a rearranged, otherwise clean β-Ga2O3(010) slab with HCl adsorbed at an areal density of 5.1 nm⁻² (cell area 1.37 nm²) was studied in r2SCAN+rVV10 (remark: a rebuilt layer, which a real surface needn't reach), where its broken back-bond count per simulation cell equals 14.